DFT results

When an O atom (of a hydroxyl; neighbours In at 2.15 Å (which has 6 O), In at 2.25 Å (6 O), In at 2.51 Å (6 O); H at 0.991 Å; 0.99 Å from the defect) at interstitial H (charge +1; as a hydroxyl; nearest metals In at 2.5 Å, In at 2.7 Å, Ga at 2.7 Å, Ga at 2.9 Å and In at 3.1 Å) in amorphous InGaZnO4 is calculated with LAK ΔSCF on r2SCAN geometries (remark: a learned potential made the glass; without the cell's charged background, about 0.2 eV higher per unit of positive charge), the O 1s XPS binding energy shift vs. the mean over O atoms in the defect-free film is 1.62 eV.

We ran r2SCAN+rVV10 on a freestanding HfO2 membrane with (001) faces and 6 cation layers, derived from the monoclinic P21/c polymorph (2×1 cell, bare, doped with 1 Al for Hf and 1 interstitial H per 53 Å² cell, dopants in the second cation layer) (remark: this method missed its lab check) and found that its dopant site energy relative to the mid-film position (negative = more stable) is -0.317 eV per Al.

We ran ωB97M-V with measured sublimation enthalpies and rev-vdW-DF2's formation energy of the solid on the reaction Mo(N(CH3)2)4(g) + 2 SiH3N(CH3)2(g) → MoSi2(s) + 6 CH3NCH2(g) + 6 H2(g) (remark: this method missed its lab check) and found that its reaction enthalpy at 298 K is 3.01 eV.

We ran rev-vdW-DF2 on the bond scission of adsorbed SiHCl2 that gives SiHCl* and Cl* on molybdenum (110) (remark: not checked against measurements) and found that its reaction energy E_rxn, non-interacting separate adsorbates is -1.09 eV.

When a Zn atom (bonded to 4 O; 3.66 Å from the defect) at interstitial H (charge +1; as a hydroxyl; nearest metals In at 2.3 Å, In at 2.5 Å, In at 2.6 Å, Ga at 2.6 Å and In at 3.2 Å) in amorphous In-Ga-Zn oxide (In:Ga:Zn = 5:1:3) is calculated with r2SCAN (remark: not checked against measurements; a learned potential made the glass; without the cell's charged background, about 0.2 eV higher per unit of positive charge; with the core hole its sign may differ), the initial-state Zn 1s core-level binding energy shift relative to the Zn average in the defect-free film is -0.03 eV and the Zn 1s binding energy shift in the initial-state approximation, relative to the same atom without the defect is 0.00 eV.

We ran r2SCAN ΔSCF on r2SCAN+rVV10 geometries on a surface Co atom (bonded to 9 Co, and to Cl of the adsorbate; 0.1 Å above the adsorbate-free surface's top heavy atom; one of 3 alike) beside reacted SiMe3Cl (split into C2H6Si (on Co), CH3 (on Co) and Cl (on Co)) on bare Co(0001) (coverage 1.19 per nm²) (remark: its lab check passed, but had no case like this; other products may be lower; about the mean of a spin-split line) and found that its ΔBE(Co 2p3/2) vs. the substrate peak is -0.10 eV, its initial-state contribution to the Co 2p3/2 core-level shift relative to the substrate peak is -0.14 eV and its ΔBE_final(Co 2p3/2) vs. substrate peak is 0.04 eV.

When interstitial Br in Ru (P63/mmc) (under 1 bar each of HBr and H2, if no compound forms) is calculated with r2SCAN (remark: not checked against measurements; the small cell strains the interstitial, raising its energy), the log₁₀ solubility of Br (Br/host atomic ratio) at 100 °C is -141.5, the log₁₀ solubility of Br (Br/host atomic ratio) at 400 °C is -81.0 and the log₁₀ solubility of Br (Br/host atomic ratio) at 800 °C is -52.8.

When a H interstitial defect in 4H-carborundum (4H phase, in the +1 charge state) is calculated with r2SCAN, the distance between H and its nearest C neighbour is 1.12 angstrom, the distance between H and its nearest Si neighbour is 1.73 angstrom, the distance between H and its 2nd closest neighboring C atom is 2.04 angstrom, the interatomic distance r(H–Si) to the 2nd through 3rd closest Si atoms is 2.11 angstrom and the d(H–C) for the 3rd–4th nearest C atoms is 2.42 angstrom.

When a missing Si atom in zincblende Si0.5Ge0.5 (an ordered alloy, charge -1, spin 3/2, about Td symmetry, nucleus: Ge with 4 Si at 2.40 to 2.41 Å, 4.07 Å from the atom with the most spin, mean of 12 alike) is calculated with HSE06 (remark: the isotropic part lacks core polarization), the ⁷³Ge hyperfine principal value A_1 (ordered by increasing magnitude) is -2.59 MHz, the ⁷³Ge principal hyperfine coupling constant of intermediate magnitude is -2.66 MHz and the ⁷³Ge principal hyperfine coupling constant (largest in magnitude) is -4.59 MHz.

When the aqueous deprotonation with ligand loss [Cu(C2H3O2)(H2O)5]⁺ → [Cu(C2H3O2)(OH)(H2O)3] + H2O + H⁺ (ligand, in any protonation state: acetate) is calculated with PBE0-D3(BJ)/SMD//B3LYP-D4 with 12 explicit outer waters (remark: the same calculation in ωB97M-V/SMD missed its lab check; the method's mean absolute error on like measurements is 2.2 log units), the negative base-10 logarithm of the acid dissociation constant at 25 °C is 5.0.

When the gas-phase ion-pair formation e⁻ + ZrF4(PMe3) → ZrF3(PMe3)⁺ + F⁻ + e⁻ is calculated with r2SCAN-D4//ωB97X-D3(BJ) (remark: not checked against measurements), the thermochemical threshold at 0 K is 8.83 eV.

When metallic rhodium (Fm-3m) ((110)[001] shear loading, all other σ_ij = 0) is calculated with RPBE (remark: past the first instability in r2SCAN), the shear component of the Cauchy stress at an imposed shear strain of 31.5% is 27.5 GPa.